When ZrSeS (space group Imma) is calculated with GFN1-xTB (tight binding), the Debye temperature derived from elastic moduli is 200.2 K.
We ran r²SCAN on NaLiMnI₄ (space group I4̄) and found that its ΔE_f is -1.28 eV atom⁻¹.
We ran vdW-DF-cx on CsRbAuCl (space group R3m) (remark: doubtful: it includes the strain energy of another functional's geometry) and found that its ΔE_f is -1.22 eV atom⁻¹.
We ran GGA-PBEsol on S_{N} (site 1 of 2) in ScHf₅N₆ (space group C2/m) (site fraction 1/18) and found that its substitution energy is 2.76 eV.
We ran r²SCAN on ordered Sc₂S₂.₅Se₀.₅ (010) (space group C2/m) (3.7 Å thick layer) and found that its surface formation energy is 0.65 J/m^2.
When Ga_{In} (14-fold site) in SrCaLa₂In₄ (space group R3̄m) (site fraction 1/16) is calculated with HSE, the substitution energy is 0.13 eV.
When a (110) film of Hf2Au3Cu (about 7 Å thick) is calculated with r²SCAN, the N(E) within ~0.2 eV of E_F is 0.462 states/eV per atom.
When TiMnRh2 (space group P4/mmm) is calculated with GGA-PBEsol, the net magnetic moment μ is 1.21 μB/atom.
We ran MACE-MPA-0 (machine-learned potential) on Y₅TaNbO₁₂ (space group C2) and found that its Voigt–Reuss–Hill shear modulus is 60.37 GPa, its isotropic Young's modulus in the Voigt–Reuss–Hill (VRH) scheme is 159.0 GPa, its frequency of the highest optical mode at Γ in the computed cell is 674.3 1/cm, its Y₅Nb₂O₁₂–Y₅Ta₂O₁₂ mixing energy (C2/m endmembers as reference) is -7.057 meV/atom, its Poisson's ratio (Voigt–Reuss–Hill average) is 0.317 and its speed of sound (longitudinal, polycrystalline) is 6.232 km/s.
When Sr_{Al}⁰ (site 1 of 3) in SrZn₂Al₆ (space group P4/mmm) (36-atom supercell, referenced to the pure elements) is calculated with rev-vdW-DF2 (remark: doubtful: it includes the strain energy of another functional's geometry), the energy of formation is 0.97 eV.
When Zr2Cu2Zn (space group P4/mbm) is calculated with vdW-DF3-opt2, the N(E) within ~0.4 eV of E_F is 0.935 states/eV per atom.
When Pd₂Au₂Ag₃ (110) (space group C2/m) (7.3 Å thick layer) is calculated with HSE, the N(E) within ~0.2 eV of E_F is 0.278 states/eV per atom.
We ran PET-MAD-S 1.6 (machine-learned potential) on SnC₃Si₁₂ (space group Fmm2) and found that its Debye temperature derived from elastic moduli is 614.1 K.
When Cl_{N} in B1 yttrium nitride (site fraction 1/16) is calculated with HSE, the calculated maximum gap around the Fermi energy is 0.991 eV and the calculated energy of the lowest unoccupied state relative to the highest occupied state is 0.000 eV. Experiment gives undoped YN (Fm-3m) a band gap of 1.5 eV.
When Cu₂ZnHfS₄ (space group P4̄2m) is calculated with r²SCAN, the C44 is 27.58 GPa, the Poisson's ratio (Voigt–Reuss–Hill average) is 0.371, the speed of sound (longitudinal, polycrystalline) is 4.596 km/s, the isotropic aggregate V_S is 2.082 km/s and the Debye temperature derived from elastic moduli is 258.5 K.
We ran GGA-PBEsol on Sc₅Co₄Cu (space group P4/mmm) and found that its calculated electronic band gap is 0.00 eV.
When PtAg₅ (space group P6̄m2) is calculated with HSE (remark: doubtful), the N(E) within ~0.4 eV of E_F is 0.290 states/eV per atom.
We ran r²SCAN on V_{La}⁰ (3-fold site) in La₃P₂ (space group R3̄m) (supercell size: 35 atoms, chemical potential limit: P-rich) and found that its energy of formation is 0.43 eV.
We ran MGGAC on Br_{S} (site 2 of 3) in AlPS₃Se (space group P1) (site fraction 1/18) and found that its cell spin magnetic moment is 1.013 Bohr magnetons and its largest local spin magnetic moment μ_spin is 0.274 Bohr magnetons.
When ZrNb₄Mn₅ (space group P4/mmm) is calculated with MS-PBEl, the N(E) within ~0.2 eV of E_F is 0.348 states/eV per atom.
When Y₂NbIr₃ (space group P6₃/mmc) is calculated with LDA, the N(E) within ~0.4 eV of E_F is 0.684 states/eV per atom.
We ran HSEsol+SOC on MgCd₂S₃ (100) (space group Cmc2₁) (18.4 Å thick layer) (remark: doubtful: it includes the strain energy of another functional's geometry) and found that its surface formation energy is 0.44 J/m^2.
When HfTiSn (space group P6̄2m) is calculated with GGA-PBEsol, the ΔE_f is -0.41 eV atom⁻¹.
When HfGe₂SiO₈ (space group Pm) is calculated with SCAN, the calculated maximum gap around the Fermi energy is 2.387 eV and the calculated energy of the lowest unoccupied state relative to the highest occupied state is 2.387 eV.